We ran SevenNet-l3i5 (machine-learned potential) on Al3P2As (P3m1, #156) and found that its lowest Γ-point phonon frequency excluding acoustic modes (imaginary reported as negative) is 79.17 1/cm. When cesium iodide (CsI) (Fm-3m, #225) ((001) biaxial strain, ε = +3%) is calculated with PBE+D3(BJ), the lowest Γ-point phonon frequency excluding acoustic modes (imaginary reported as negative) is 50.05 1/cm. When CuCd2ZnO4 (P3m1, #156) is calculated with SevenNet-l3i5 (machine-learned potential), the lowest Γ-point phonon frequency excluding acoustic modes (imaginary reported as negative) is 33.23 1/cm. When Al2PAs (R3m, #160) (uniaxial strain ∥ [11-20]: +1.5%) is calculated with SevenNet-l3i5+D3(BJ) (machine-learned potential), the lowest Γ-point phonon frequency excluding acoustic modes (imaginary reported as negative) is 86.00 1/cm. When AuCu2 (P-3m1) (-3% uniaxial strain along [0001], other dimensions held) is calculated with EAM (force field), the lowest Γ-point phonon frequency excluding acoustic modes (imaginary reported as negative) is 89.94 1/cm. When ZrTiSi2 (P-6m2) is calculated with PET-OMAD-S (machine-learned potential), the lowest Γ-point phonon frequency excluding acoustic modes (imaginary reported as negative) is 208.6 1/cm. We ran MACE-MPA-0 (machine-learned potential) on SrCaO2 (Pnma, #62) and found that its lowest Γ-point phonon frequency excluding acoustic modes (imaginary reported as negative) is 44.48 1/cm. When LiAuB2C2 (Imm2, #44) is calculated with PET-OMAD-S (machine-learned potential), the lowest Γ-point phonon frequency excluding acoustic modes (imaginary reported as negative) is -130.9 1/cm.